{"formula": "amorphous In-Zn oxide (In:Zn = 1:1)", "case": "O atom (bonded to 2 In and 2 Zn; 3.16 Å from the defect) at an O vacancy (charge +2; the missing O was bonded to 2 In and 2 Zn; nearest metals In at 2.2 Å, Zn at 2.3 Å, Zn at 2.5 Å, In at 2.7 Å and Zn at 2.9 Å)", "xc": "r2SCAN", "remark": "not checked against measurements; a learned potential made the glass; includes a lasting rearrangement of the glass; without the cell's charged background, about 0.2 eV higher per unit of positive charge; with the core hole its sign may differ", "O 1s XPS binding energy shift (initial-state approximation) referenced to the mean of all O sites in the defect-free film [eV]": 0.13, "defect-induced initial-state shift in the O 1s binding energy of the same atom [eV]": 0.21}